Calculations on VW3O8 in Pmmn with PBEsol+DMFT yield a largest lasting moment of a d shell in the paramagnet of 0.634 μB, a largest instantaneous moment of a d shell of 1.739 μB and a mass enhancement of the quasiparticles of 1.432.